{"formula": "BaGeAs", "sg": "P-6m2", "case": "(11-20) surface, 18.3 Å film", "xc": "DFT (r2SCAN)", "average nearest-neighbor distance [Å]": 2.768, "z_max − z_min of the slab's atomic positions [Å]": 17.34, "minimum atomic pair distance r_min [Å]": 2.438}
{"formula": "NpI3", "sg": "Cmcm", "case": "sheet, 2 layers", "xc": "rVV10", "net magnetic moment μ [μB/atom]": 1.00}
{"formula": "NbWPd2Si2", "sg": "P21/m", "case": "(010) facet, 3.7 Å thin film", "xc": "DFT (r2SCAN)", "vacuum work function [eV]": 4.67}
{"formula": "GaAl2N3", "sg": "P31m", "case": "neutral Al vacancy (site 2 of 2), 36-atom cell, from the pure elements", "xc": "DFT (r2SCAN)", "energy of formation [eV]": 9.47}
{"formula": "Y6Rh5Pd", "sg": "Cmmm", "case": "(010) facet, 7.2 Å thin film", "xc": "DFT (PBEsol)", "vacuum work function [eV]": 3.65}
{"formula": "fluorite-type PtIn2", "case": "point defect Cu_{In}, 1 in every 16 substituted", "xc": "DFT (r2SCAN)", "remark": "doubtful", "energy of substitution [eV]": 1.19}
{"formula": "Ta3Ru4Cu", "sg": "Pmmm", "case": "neutral Ru vacancy (next to 2 Cu, 6 Ru and 6 Ta), 32-atom cell", "xc": "BEEF-vdW", "D(E) averaged from about 0.4 eV below to about 0.4 eV above EF [states/eV per atom]": 0.487}
{"formula": "In7GaPAs7", "sg": "P1", "case": "neutral point defect Va_{In} (site 2 of 7), 32 atoms per supercell, pure elements as reference", "xc": "DFT (r2SCAN)", "remark": "doubtful", "energy of formation [eV]": 3.66}
{"formula": "A15 Cr3Si", "case": "point defect Ta_{Cr}, 1 in every 24 substituted", "xc": "hybrid DFT (HSE06)", "D(E) averaged from about 0.4 eV below to about 0.4 eV above EF [states/eV per atom]": 0.457}
{"formula": "Pt4Sn", "sg": "I4/m", "xc": "r²SCAN+SOC", "remark": "doubtful: it includes the strain energy of another functional's geometry", "enthalpy of formation [eV atom⁻¹]": -0.19}
{"formula": "La3TlC", "sg": "Pm-3m", "case": "neutral C vacancy, 35-atom cell", "xc": "hybrid DFT (HSE06)", "D(E) averaged from about 0.4 eV below to about 0.4 eV above EF [states/eV per atom]": 0.488}
{"formula": "Bi3TeSe3", "sg": "P21/m", "case": "(010) facet, 8.1 Å thin film", "xc": "DFT (r2SCAN)", "IP [eV]": 4.92}
{"formula": "Ga3AlP2As2", "sg": "P-4m2", "xc": "DFT (r2SCAN)", "a [Å]": 3.939, "c [Å]": 11.10}
{"formula": "Sc4As3Te", "sg": "Cmmm", "case": "P substituting for Te, 1 in 4", "xc": "PET-MAD-S 1.6 (machine-learned potential)", "energy of substitution [eV]": -0.70}
{"formula": "HfTaCN", "sg": "P3m1", "xc": "DFT (PBEsol)", "D(E) averaged from about 0.4 eV below to about 0.4 eV above EF [states/eV per atom]": 0.200}
{"formula": "ordered Ba0.5Ca0.5Au", "sg": "P4/mmm", "case": "(110) facet, 10.6 Å thin film", "xc": "SOGGA", "remark": "doubtful", "D(E) averaged from about 0.2 eV below to about 0.2 eV above EF [states/eV per atom]": 0.666}
{"formula": "ZrTi2H4", "sg": "Fd-3m", "case": "point defect W_{Ti}, 1 in every 16 substituted", "xc": "DFT (LDA)", "calculated E_gap (HOMO-LUMO) [eV]": 0.000}
{"formula": "Ti4GaC2Se", "sg": "P-6m2", "case": "(11-20) surface, 4.7 Å film", "xc": "hybrid DFT (HSE06)", "vacuum work function [eV]": 3.85}
{"formula": "BaMnF4", "sg": "Cmc21", "case": "(010) facet, 15.1 Å thin film", "xc": "HSEsol", "remark": "not the ground state", "calculated bandgap energy [eV]": 4.25}
{"formula": "BaCa4Te5", "sg": "C2/m", "xc": "PET-OMat-S (machine-learned potential)", "isotropic shear modulus μ (Hill approximation) [GPa]": 20.88, "Young's modulus (Voigt–Reuss–Hill average) [GPa]": 52.18, "ν_VRH": 0.250, "polycrystalline longitudinal sound velocity [km/s]": 3.757, "vt (polycrystal) [km/s]": 2.170, "θD from the mean sound velocity [K]": 219.2}
{"formula": "Mg3Cd3SSe5", "sg": "Cm", "xc": "DFT (PBEsol)", "compression modulus [GPa]": 51}
{"formula": "Sb4O2S2TeSe", "sg": "Cm", "xc": "SevenNet-0+D3(BJ) (machine-learned potential)", "volume [Å³/atom]": 23.1}
{"formula": "La2Fe3CoAs2N2", "sg": "Cm", "xc": "DFT (PBEsol)", "volume [Å³/atom]": 14.0}
{"formula": "CsRb2LaF6", "sg": "C2/m", "xc": "DFT (PBEsol)", "electron effective mass [m0]": 0.54}